r2SCAN+rVV10 gives In on S's site in free-standing monolayer 1T-SnS2 (remark: the same atoms are lower as another defect; not checked against measurements) a neutral-defect formation energy with μ_In from solid In and μ_S from α-S of 2.27 eV.
HSE06 gives the Te_Se + V_Se pair on opposite faces of a free-standing 2H-WSe2 monolayer (remark: not checked against measurements) an E_form of the neutral defect relative to elemental solid Te and solid Se of 3.84 eV.
HSE06 predicts that Fe_Hf point defect in suspended monolayer 1T-HfSe2 (remark: depends on the cell's size; a hybrid suits the metal reservoir poorly; a lower bound, as the guest's own compounds aren't counted; not checked against measurements) has an E_f (q = 0, Hf-rich, μ_Fe = μ(bcc Fe)) of 4.29 eV and an E_f (q = 0, Se-rich, μ_Fe = μ(bcc Fe)) of -0.36 eV.
r2SCAN+rVV10 gives an adatom of N on free-standing monolayer ZrNCl (β) (remark: the same atoms are lower as another defect; not checked against measurements) an E_form (neutral, from N2 gas) of 4.88 eV.